Mg₃Ga₄Al₄ (Immm); DFT (r2SCAN); average atomic basin volume of magnesium from Bader analysis 7.4 Å3; average atomic basin volume of gallium from Bader analysis 32.6 Å3; average atomic basin volume of aluminum from Bader analysis 12.8 Å3
GdY3(PO4)4 (Cm); DFT (r2SCAN); gadolinium 5d occupation number per atom 1.2; DOS-weighted average of E − E_VBM over occupied Gd 5d states -3.34 eV; gadolinium 4f occupation number per atom 7.1; DOS-weighted average of E − E_VBM over occupied Gd 4f states -1.93 eV; yttrium 4d occupation number per atom 1.1; DOS-weighted average of E − E_VBM over occupied Y 4d states -3.32 eV
BaFe(CO3)2 (P-1); r2SCAN+U; stiffness coefficient c45 0.2 GPa; stiffness coefficient c46 -8.9 GPa; stiffness coefficient c56 14.3 GPa
KPuF₆ (P3̄1c); r2SCAN+U; depth of the opposite-spin VBM below the overall VBM 1.04 eV; width of the fully spin-polarized energy window above the CBM 0.35 eV